First-principles data

Crystal & System & Method & Remark & Minimum Zr-Ru distance from the solute [Å] & Zr solute charge from Bader analysis [e] & Zirconium solute atomic volume from Voronoi analysis [Å^3] \\
\hline
zirconium at the coincidence interface joining Ru(0001) to bcc Ta(110) & lowest-energy site, 1 solute per 0.76 nm², 6:5 coincidence of surface cells, 19.5° rotation, Ta strained 0.2% and -1.8% & r2SCAN meta-GGA & an idealized interface, with no sites tried inside the Ta & 2.66 & 1.58 & 14.6 \\